DFT results

[PBEsol] In₂AlGaPAs₃ [Pmm2]: mean distance from Al to its 4 nearest neighbours = 2.467 Å
[PBE] In₃Al₂GaP₅As [P1]: mean distance from Al to its 4 nearest neighbours = 2.410 Å
[PBE] Sc₂Al₃InN₆ [P1]: mean distance from Al to its 4 nearest neighbours = 1.930 Å
[PBE] Al3Nb3N8 [Pm]: mean distance from Al to its 4 nearest neighbours = 1.908 Å
[PBEsol] Al₃GaSb₃Bi [Pmm2]: mean distance from Al to its 4 nearest neighbours = 2.692 Å
[r²SCAN] ScAlIn2O6 [Cm]: mean distance from Al to its 4 nearest neighbours = 1.921 Å, mean distance from In to its 4 nearest neighbours = 2.102 Å
[PBEsol] Al2PAs [Pm]: mean distance from Al to its 4 nearest neighbours = 2.413 Å
[PBEsol] In6AlGaP8 [Pm]: mean distance from Al to its 4 nearest neighbours = 2.430 Å, mean distance from Ga to its 4 nearest neighbours = 2.430 Å
[PBEsol] AlGa5P2As4 [P1]: mean distance from Al to its 4 nearest neighbours = 2.427 Å
[r²SCAN] Al₆P₂As₃Sb [Cm]: mean distance from Al to its 4 nearest neighbours = 2.467 Å
[PBEsol] In₂AlGaP₄ [Pm]: mean distance from Al to its 4 nearest neighbours = 2.380 Å, mean distance from Ga to its 4 nearest neighbours = 2.378 Å
[PBEsol] InAl₃PAs₃ [Pm]: mean distance from Al to its 4 nearest neighbours = 2.444 Å
[PBEsol] In₄Al₃GaP₄As₄ [P1]: mean distance from Al to its 4 nearest neighbours = 2.431 Å
[PBEsol] InAl5N6 [Cm]: mean distance from Al to its 4 nearest neighbours = 1.909 Å
[r²SCAN] ScAl₃O₆ [Cm]: mean distance from Al to its 4 nearest neighbours = 1.876 Å
[PBEsol] In₂Al₂As₃Sb [Pm]: mean distance from Al to its 4 nearest neighbours = 2.517 Å
[r²SCAN] In₃GaAl₂N₆ [Cm]: mean distance from Al to its 4 nearest neighbours = 1.916 Å
[PBE] AlGaN2 [Cm]: mean distance from Al to its 4 nearest neighbours = 1.912 Å
[PBEsol] InAl₄BN₆ [Cm]: mean distance from Al to its 4 nearest neighbours = 1.897 Å, mean distance from B to its 4 nearest neighbours = 1.702 Å
[r²SCAN] Al₃InGa₂Sb₆ [P1]: mean distance from Al to its 4 nearest neighbours = 2.681 Å